Li2Ag (space group P6/mmm); r2SCAN+rVV10; formation energy from the elements: -0.10 eV atom⁻¹
Hf₄Fe₂In₅ (space group P2/m); DFT (r2SCAN); compression modulus: 99 GPa
CuGa₃P₂Se₂ (space group P4̄m2), temperature: 300, bands: hse06, carriers: electrons, doping: 19; AMSET (r2SCAN's bands fitted to HSE06's, with spin-orbit coupling); AMSET-predicted Seebeck coefficient α at room temperature for 10¹⁹ cm⁻³ electron doping: -165 μV K⁻¹; n-type PF_max at room temperature calculated with AMSET: 24.6 μW/(cm K²); maximum n-type power factor along the best axis at room temperature (AMSET): 26.2 μW/(cm K²); AMSET n-type PF_best/PF_worst at room temperature and the optimal doping for the best axis: 1.2; maximum n-type thermoelectric figure of merit at room temperature for an assumed κ_L: 0.46
C15 CaPd2 (space group Fd-3m); phonons alone in r2SCAN, at 300 K; electronic mean free path ℓ at room temperature from r²SCAN, with any spin–orbit coupling correction included: 8.7 nm; ρ_ph(300 K) from r2SCAN with any SOC correction: 20.26 uOhm cm